When orthorhombic SrScAsH2 (Cmcm) is calculated with r2SCAN, the R at λ = 450 nm is 37 %, the R at λ = 550 nm is 34 %, the R at λ = 633 nm is 30 % and the R at λ = 650 nm is 30 %.